First-principles data

Formula  Symmetry  Functional  Average volume per atom [Å^3/atom]
triclinic In$_{28}$Ga$_3$AsO$_{48}$  P-1  HSEsol  12